Computed values

Task: estimate the RPBE on r2SCAN geometries result for solute Rh atoms in diniobium nitride (space group No. 162) (rich limits set by the pure elements or spontaneous vacancies, ignoring other compounds) (remark: not checked against measurements; a lower, disordered structure isn't counted; this route is in doubt).
Answer: equilibrium activation energy of diffusion as an interstitial, from its most stable site (Nb-rich) 3.80 eV and equilibrium activation energy of diffusion as an interstitial, from its most stable site (N-rich) 5.02 eV

Task: estimate the r2SCAN result for solute Na atoms in molybdenum mononitride (space group No. 62) (rich limits set by the pure elements or spontaneous vacancies, ignoring other compounds) (remark: not checked against measurements; the perfect host can distort, which makes this less sure; this route is in doubt).
Answer: equilibrium activation energy of diffusion as an interstitial, from its most stable site (Mo-rich) 8.93 eV and equilibrium activation energy of diffusion as an interstitial, from its most stable site (N-rich) 9.96 eV